First-principles data

tetragonal LaBiCu2O2S2 (P4mm); r2SCAN; EFG Vzz (O): -5.51 ×10²¹ V/m²; EFG asymmetry (O): 0.90; O quadrupolar coupling magnitude: 3.41 MHz; highest O NQR frequency: 0.916 MHz
hexagonal Hf3Zr3RhBi2 (P-62m); r2SCAN; EFG Vzz (Hf): -13.0 ×10²¹ V/m²; EFG asymmetry (Hf): 0.28; Hf quadrupolar coupling magnitude: 1056 MHz; highest Hf NQR frequency: 225 MHz; EFG Vzz (Zr): 6.59 ×10²¹ V/m²; EFG asymmetry (Zr): 0.71
orthorhombic NaCuCl2 (Pnma); r2SCAN; EFG Vzz (Na): 0.23 ×10²¹ V/m²; EFG asymmetry (Na): 0.14; Na quadrupolar coupling magnitude: 0.582 MHz; highest Na NQR frequency: 0.292 MHz; EFG Vzz (Cu): -8.68 ×10²¹ V/m²; EFG asymmetry (Cu): 0.15
tetragonal AuIn2Se4 (I-4); r2SCAN+rVV10; EFG Vzz (Se): -11.7 ×10²¹ V/m²; EFG asymmetry (Se): 0.21
Bi2CuPtO6 (P21/c); r2SCAN+U; EFG Vzz (Bi): -24.2 ×10²¹ V/m²; EFG asymmetry (Bi): 0.61; Bi quadrupolar coupling magnitude: 247 MHz; highest Bi NQR frequency: 39.9 MHz; EFG Vzz (Cu): -13.4 ×10²¹ V/m²; EFG asymmetry (Cu): 0.14
tetragonal Y2Zr8O19 (P-4m2); r2SCAN; EFG Vzz (Y): 1.67 ×10²¹ V/m²; EFG asymmetry (Y): 0.40
trigonal LiTl3Co2Cl8 (P-3m1); r2SCAN+U+rVV10; EFG Vzz (Li): -0.011 ×10²¹ V/m²; EFG asymmetry (Li): 0.02; Li quadrupolar coupling magnitude: 0.011 MHz; highest Li NQR frequency: 0.005 MHz; EFG Vzz (Co): 0.90 ×10²¹ V/m²; EFG asymmetry (Co): 0.02
tetragonal Ca4BiPO (I4mm); r2SCAN; EFG Vzz (Bi): -1.32 ×10²¹ V/m²; EFG asymmetry (Bi): 0.00; Bi quadrupolar coupling magnitude: 13.5 MHz; highest Bi NQR frequency: 2.24 MHz; EFG Vzz (P): -1.41 ×10²¹ V/m²; EFG asymmetry (P): 0.00
tetragonal ordered SrMg0.5Zn0.5 (P4/mmm); r2SCAN; EFG Vzz (Sr): -0.29 ×10²¹ V/m²; EFG asymmetry (Sr): 0.00; Sr quadrupolar coupling magnitude: 2.13 MHz; highest Sr NQR frequency: 0.355 MHz; EFG Vzz (Mg): -0.14 ×10²¹ V/m²; EFG asymmetry (Mg): 0.00
LaMg2GaSi (I4mm); r2SCAN; EFG Vzz (La): 6.12 ×10²¹ V/m²; EFG asymmetry (La): 0.00; La quadrupolar coupling magnitude: 30.5 MHz; highest La NQR frequency: 6.53 MHz; EFG Vzz (Mg): -0.69 ×10²¹ V/m²; EFG asymmetry (Mg): 0.29
monoclinic Ir3In2Sn2 (C2/m); r2SCAN; EFG Vzz (In): -19.6 ×10²¹ V/m²; EFG asymmetry (In): 0.26; In quadrupolar coupling magnitude: 366 MHz; highest In NQR frequency: 60.8 MHz; EFG Vzz (Sn): 10.1 ×10²¹ V/m²; EFG asymmetry (Sn): 0.89
Ba2Pd6SiAs (R-3m); r2SCAN; EFG Vzz (Ba): -5.24 ×10²¹ V/m²; EFG asymmetry (Ba): 0.00; Ba quadrupolar coupling magnitude: 29.9 MHz; highest Ba NQR frequency: 15.0 MHz; EFG Vzz (Si): -5.65 ×10²¹ V/m²; EFG asymmetry (Si): 0.00
cubic ScVFe4 (F-43m); r2SCAN; EFG Vzz (Sc): 0.00 ×10²¹ V/m²; EFG Vzz (V): 0.00 ×10²¹ V/m²; EFG Vzz (Fe): -7.96 ×10²¹ V/m²; EFG asymmetry (Fe): 0.00
BaZn13 (Fm-3c); r2SCAN; EFG Vzz (Ba): 0.00 ×10²¹ V/m²
orthorhombic La2Ru3Ga9 (Cmcm); r2SCAN; EFG Vzz (La): -3.22 ×10²¹ V/m²; EFG asymmetry (La): 0.49; La quadrupolar coupling magnitude: 16.1 MHz; highest La NQR frequency: 3.36 MHz
trigonal NiCr2Te6 (P-31m); r2SCAN+rVV10; EFG Vzz (Ni): 1.02 ×10²¹ V/m²; EFG asymmetry (Ni): 0.00; Ni quadrupolar coupling magnitude: 4.00 MHz; highest Ni NQR frequency: 2.00 MHz; EFG Vzz (Cr): 0.90 ×10²¹ V/m²; EFG asymmetry (Cr): 0.00
tetragonal NaTl2PS4 (I-42m); r2SCAN+rVV10; EFG Vzz (Na): -1.29 ×10²¹ V/m²; EFG asymmetry (Na): 0.00; Na quadrupolar coupling magnitude: 3.25 MHz; highest Na NQR frequency: 1.62 MHz; EFG Vzz (Tl): -14.5 ×10²¹ V/m²; EFG asymmetry (Tl): 0.16
tetragonal Cd2OSe (I-42d); r2SCAN; EFG Vzz (Se): -6.78 ×10²¹ V/m²; EFG asymmetry (Se): 0.00
orthorhombic AlPS4 (I222); r2SCAN+rVV10; EFG Vzz (S): 18.1 ×10²¹ V/m²; EFG asymmetry (S): 0.52; S quadrupolar coupling magnitude: 30.3 MHz; highest S NQR frequency: 15.8 MHz
C16H13FO2S (P-1); r2SCAN+rVV10; EFG Vzz (S): -19.5 ×10²¹ V/m²; EFG asymmetry (S): 0.21; S quadrupolar coupling magnitude: 32.7 MHz; highest S NQR frequency: 16.5 MHz; EFG Vzz (F): 27.4 ×10²¹ V/m²; EFG asymmetry (F): 0.15
tetragonal Rb5Au2Te (I4/mcm); r2SCAN; EFG Vzz (Te): 2.85 ×10²¹ V/m²; EFG asymmetry (Te): 0.00
Am2AtBr3 (P63mc); r2SCAN+rVV10; EFG Vzz (At): 10.6 ×10²¹ V/m²; EFG asymmetry (At): 0.00
monoclinic ZrAuZn11 (C2/m); r2SCAN; EFG Vzz (Zr): -1.13 ×10²¹ V/m²; EFG asymmetry (Zr): 0.64; Zr quadrupolar coupling magnitude: 4.83 MHz; highest Zr NQR frequency: 1.36 MHz
monoclinic KAu3Si2 (C2/m); r2SCAN; EFG Vzz (K): -0.54 ×10²¹ V/m²; EFG asymmetry (K): 0.18; K quadrupolar coupling magnitude: 0.793 MHz; highest K NQR frequency: 0.399 MHz; EFG Vzz (Si): 3.69 ×10²¹ V/m²; EFG asymmetry (Si): 0.47
CeCuGe (P63/mmc); r2SCAN; EFG Vzz (Cu): 8.02 ×10²¹ V/m²; EFG asymmetry (Cu): 0.00; Cu quadrupolar coupling magnitude: 42.7 MHz; highest Cu NQR frequency: 21.3 MHz; EFG Vzz (Ge): -2.23 ×10²¹ V/m²; EFG asymmetry (Ge): 0.00
trigonal Ce(HPO3)2 (P-3m1); r2SCAN+rVV10; EFG Vzz (Ce): 9.96 ×10²¹ V/m²; EFG asymmetry (Ce): 0.00; EFG Vzz (H): 1.72 ×10²¹ V/m²; EFG asymmetry (H): 0.00; H quadrupolar coupling magnitude: 0.119 MHz; highest H NQR frequency: 0.089 MHz
alpha-U2N3; r2SCAN; EFG Vzz (N): -0.73 ×10²¹ V/m²; EFG asymmetry (N): 0.54; N quadrupolar coupling magnitude: 0.361 MHz; highest N NQR frequency: 0.319 MHz
Pb2(SO4)F2 (C2/c); r2SCAN; EFG Vzz (F): 0.97 ×10²¹ V/m²; EFG asymmetry (F): 0.65
Nb4V2Ge3C3 (C2/c); r2SCAN; EFG Vzz (V): 0.98 ×10²¹ V/m²; EFG asymmetry (V): 0.13; V quadrupolar coupling magnitude: 1.24 MHz; highest V NQR frequency: 0.264 MHz
monoclinic CsPuO4 (P21/c); r2SCAN+U; EFG Vzz (Cs): -6.09 ×10²¹ V/m²; EFG asymmetry (Cs): 0.73; Cs quadrupolar coupling magnitude: 0.505 MHz; highest Cs NQR frequency: 0.102 MHz
hexagonal CsRbAuH3 (P63/mmc); r2SCAN; EFG Vzz (Cs): 8.09 ×10²¹ V/m²; EFG asymmetry (Cs): 0.00; Cs quadrupolar coupling magnitude: 0.671 MHz; highest Cs NQR frequency: 0.144 MHz; EFG Vzz (Rb): 1.30 ×10²¹ V/m²; EFG asymmetry (Rb): 0.00
triclinic PbZnBP2O9 (P-1); r2SCAN; EFG Vzz (B): 0.39 ×10²¹ V/m²; EFG asymmetry (B): 0.68; B quadrupolar coupling magnitude: 0.386 MHz; highest B NQR frequency: 0.208 MHz